Computed values

crystal & space group & theory & result \\
\hline
Ba3Zn2 & P4/mbm, tetragonal & r²SCAN & number of 5p electrons per barium atom in filled states 6.0; band center ε_5p − E_F of occupied Ba states -14.39 eV; number of 3d electrons per zinc atom in filled states 10; band center ε_3d − E_F of occupied Zn states -7.17 eV \\
NaAgAl2S4 & I-42m, tetragonal & r²SCAN & ⟨V_Bader⟩(Na) 9.5 Å3; ⟨V_Bader⟩(Ag) 24.5 Å3; ⟨V_Bader⟩(Al) 5.3 Å3; ⟨V_Bader⟩(S) 32.5 Å3 \\